Calculated properties

crystal  case  functional  remark  result
amorphous Al2O3 surface bearing 7.2 OH groups per nm²  MoOCl4 adsorbed on a full inhibitor layer of (dimethylamino)trimethylsilane (bound by SiMe3(NMe2) + H* → SiC3H9* + C2H7N; 2.7 per nm²), lateral cell area 1.11 nm², under 10 Pa of gas  transition-state theory on HSE06-D3(BJ)//r²SCAN+rVV10  not checked against measurements; one patch of a glass that a learned potential made; the slab has a lower form; with estimated vibrations  base-10 logarithm of the equilibrium fractional coverage of the intact adsorbate at 400 °C, without reactions -7.1
bare W(110) surface  (cyclopentadienyl)tris(dimethylamido)hafnium adsorbed on a full inhibitor layer of ethanethiol (bound by EtSH → C2H5S* + ½ H2; 6.1 per nm²), less one molecule per cell,, lateral cell area 1.48 nm², under 10 Pa of gas  transition-state theory on r²SCAN+rVV10  not checked against measurements; with estimated vibrations  base-10 logarithm of the equilibrium fractional coverage of the intact adsorbate at 250 °C, without reactions -10.3
amorphous SiO2 with 4.1 OH per nm²  tricarbonyl(1,3-cyclohexadiene)ruthenium adsorbed, 1.45 nm² cell, gas at 10 Pa  transition-state theory on rev-vdW-DF2//r²SCAN+rVV10  not checked against measurements; one patch of a glass that a learned potential made; the slab has a lower form  base-10 logarithm of the equilibrium fractional coverage of the intact adsorbate at 250 °C, without reactions -8.1
bare Ru(0001) surface  benzenethiol adsorbed, lateral cell area 1.01 nm², under 10 Pa of gas  transition-state theory on r²SCAN+rVV10  -  base-10 logarithm of the equilibrium fractional coverage of the intact adsorbate at 250 °C, without reactions 0.0
a-Si3N4 with 4.3 NH2/nm² and 4.3 NH/nm²  Mo(CO)6 adsorbed on a full inhibitor layer of HCOOH (bound by HCOOH + NH2* → CHO2* + NH3; 4.3 per nm²), lateral cell area 1.16 nm², under 10 Pa of gas  transition-state theory on rev-vdW-DF2//r²SCAN+rVV10  not checked against measurements; one patch of a glass that a learned potential made; the slab has a lower form; with estimated vibrations  base-10 logarithm of the equilibrium fractional coverage of the intact adsorbate at 250 °C, without reactions -8.9
amorphous HfO2 surface bearing 6.7 OH groups per nm²  HfCl4 adsorbed, lateral cell area 1.19 nm², under 10 Pa of gas  transition-state theory on HSE06-D3(BJ)//r²SCAN+rVV10  not checked against measurements; one patch of a glass that a learned potential made  base-10 logarithm of the equilibrium fractional coverage of the intact adsorbate at 250 °C, without reactions 0.0
bare Cu(111) surface  HfCl4 adsorbed on a full inhibitor layer of 2,2,6,6-tetramethyl-3,5-heptanedione (enol) (bound by Hthd → C11H19O2* + ½ H2; 1.3 per nm²), lateral cell area 1.48 nm², under 10 Pa of gas  transition-state theory on optB88-vdW//r²SCAN+rVV10  not checked against measurements; the inhibitors move aside, over an unknown barrier; with estimated vibrations  base-10 logarithm of the equilibrium fractional coverage of the intact adsorbate at 250 °C, without reactions -6.2
clean (100) surface of TiN  (benzene)(1,3-cyclohexadiene)ruthenium adsorbed on a full inhibitor layer of aniline (bound by aniline → C6H6N* + ½ H2; 4.5 per nm²), less one molecule per cell,, lateral cell area 1.78 nm², under 10 Pa of gas  transition-state theory on rev-vdW-DF2//r²SCAN+rVV10  not checked against measurements; its electronic state is in doubt; with estimated vibrations  base-10 logarithm of the equilibrium fractional coverage of the intact adsorbate at 250 °C, without reactions -9.1